HgOSeTl4 [P21/m]; r2SCAN+rVV10; avg. Bader vol. (Hg): 32.9 Å3; avg. Bader vol. (Tl): 28.8 Å3; avg. Bader vol. (O): 14.6 Å3; avg. Bader vol. (Se): 31.1 Å3